Formula  Symmetry  System  Functional  Remark  Result
bare monoclinic HfO2(-111)  -  reaction Hf(HCOO)* + HCOOH(g) → Hf(HCOO)2* + H* (on O) at a top Hf atom (originally bonded to 6 O), 1.31 nm² cell  rev-vdW-DF2//r²SCAN+rVV10  not checked against measurements; a state may be metastable  reaction energy of ligand uptake -1.65 eV
amorphous indium gallium zinc oxide with an atomic ratio of In:Ga:Zn = 2:1:3  -  O atom (bonded to 1 Ga and 2 Zn; 2.79 Å from the defect) at an O vacancy holding two H (charge +2; as one H on metal and a hydroxyl; the missing O was bonded to 1 In and 3 Zn; nearest metals Zn at 1.7 Å, Zn at 2.2 Å, Zn at 2.2 Å, In at 2.5 Å and Zn at 3.0 Å)  HSE06 on r²SCAN geometries  such values missed their lab check; a learned potential made the glass  C_Q (e²qQ/h) of ¹⁷O -3.84 MHz
the intermediate in the aqueous cleavage of the Si-C bond of Si(OSiH3)3-CH3 (a cluster model of a low-k organosilicate) by OH⁻  -  3 further explicit waters, etchant at 1 mol/L, associative path; at this point: adduct  B3LYP-D4/C-PCM  -  Si–C_LG distance (LG: leaving group) 1.877 Å
Ge(110), with one H on each top Ge atom  -  etch step (*Ge)(*GeH)2GeCl + HCl(g) → (*Ge)(*GeH)GeCl2 + *GeH2 (HCl breaking the Ge-Ge chain bond), 1.36 nm² cell  rev-vdW-DF2//r²SCAN+rVV10  not checked against measurements  E_rxn (product minus isolated reactants) 1.02 eV
Ti2CN  I4_1/amd  vacancy-mediated migration of Ru, atomically ordered alloy, impurity substituting for titanium and paired with a vacant titanium site  optB86b-vdW on r²SCAN geometries  not checked against measurements; activation energies built on it missed their lab check  3D migration barrier 4.16 eV; highest saddle-point energy for solute jumps, relative to the most stable solute–vacancy pair 4.18 eV
amorphous indium gallium zinc oxide with an atomic ratio of In:Ga:Zn = 2:1:1  -  Ga atom (bonded to 5 O; 3.56 Å from the defect) at interstitial H (charge +1; as a hydroxyl; nearest metals Zn at 2.5 Å, In at 2.6 Å, In at 2.7 Å, In at 2.9 Å and In at 3.2 Å)  r2SCAN meta-GGA  not checked against measurements; a learned potential made the glass; without the cell's charged background, about 0.2 eV higher per unit of positive charge; with the core hole its sign may differ  Ga 1s XPS binding energy shift (initial-state approximation) referenced to the mean of all Ga sites in the defect-free film 0.22 eV; change in the atom's initial-state Ga 1s binding energy on introducing the defect 0.01 eV
vapor-phase ligand metathesis of AlCl3 with AlH3 giving AlHCl2 and AlH2Cl  -  -  ωB97X-D3(BJ)  -  distance between the newly bonded Al and H atoms in the first product 1.56 Å; Al–H Mayer bond order in the first product (new bond) 0.96; q_Hirshfeld(Al) in product 1 0.54 e; distance between the newly bonded Al and Cl atoms in the second product 2.10 Å; Mayer bond order of the second product's new aluminum–chlorine bond 1.18; charge on the aluminum centre in the second product by Hirshfeld partitioning 0.52 e
Re  P6_3/mmc  1/3[-1-123](11-22) slip  RPBE on r²SCAN geometries  not checked against measurements  unstable stacking fault energy γ_usf with relaxation only normal to the slip plane 2763 mJ/m²